conversion of surface-bound H2 to 2 H adatoms on the Ru(10-15) facet with an EtCp surface density of 2.4 per nm², 1.69 nm² cell by harmonic transition-state theory on optB88-vdW//rev-vdW-DF2 (remark: the same calculation in rev-vdW-DF2 missed its lab check on clean surfaces' barriers; it may split as it lands) -> lg(k_fwd/s⁻¹) at 200 °C 12.9, lg(k_fwd/s⁻¹) at 300 °C 13.0, lg(k_fwd/s⁻¹) at 400 °C 13.0